DFT results

At the LDA level, Na₂H₂OSe (Pm) (external pressure of 12 GPa) shows an atomic volume of 11.1 Å3/atom.

At the MACE-MPA-0+D3(BJ) (machine-learned potential) level, Zn₂AsI (P3m1) shows an atomic volume of 27.7 Å3/atom.